First-principles data

crystal & symmetry & system & method & remark & result \\
\hline
cubic Sr8RuIr3 & No. 221 & - & HISS & - & cell volume per atom 31.7 Å³ per atom \\
tetragonal CaCuPtSi2 & No. 119 & - & optB86b-vdW & - & computed band gap Eg 0.00 eV \\
rhombohedral LiCaRuGa3 & No. 160 & -1.5% (0001) biaxial strain & OFR2 & - & computed band gap Eg 0.00 eV \\
rhombohedral In5N2PAs2 & No. 160 & - & r2SCAN & without LO-TO splitting & highest-frequency Γ mode without LO–TO splitting 527 cm^-1 \\
Lu2C3N6 & R-3c & +0.8% uniaxial strain along [1-100] & PBEsol & - & frequency of the lowest Γ-point optical mode (negative values denote imaginary frequencies) 52.93 cm^-1; average electronic part of the relative permittivity 3.940; orientationally averaged refractive index in the long-wavelength limit 1.985 \\
tetragonal HfPt2Ni & No. 123 & - & HSE06 & - & heat of formation -1.03 eV per atom \\
monoclinic Ge5Si3 & No. 8 & +1% (010) biaxial strain & GFN1-xTB (tight binding) & - & frequency of the lowest Γ-point optical mode (negative values denote imaginary frequencies) 60.55 cm^-1 \\
rhombohedral MoTa2VC3 & No. 160 & - & PBEsol & without LO-TO splitting & highest-frequency Γ mode without LO–TO splitting 712 cm^-1 \\
triclinic Zn9AlGa2 & No. 2 & - & PBEsol & - & heat of formation 0.03 eV per atom \\
trigonal Mg2B & No. 164 & - & r2SCAN & without LO-TO splitting & highest-frequency Γ mode without LO–TO splitting 775 cm^-1 \\
tetragonal BeHg3S4 & No. 121 & - & HLE16 & - & computed band gap Eg 1.55 eV \\
tetragonal CoPtSi4 & No. 123 & at a pressure of 9 GPa & BEEF-vdW & - & mean density of states in a window of roughly ±0.2 eV centred on EF 0.208 states/eV per atom \\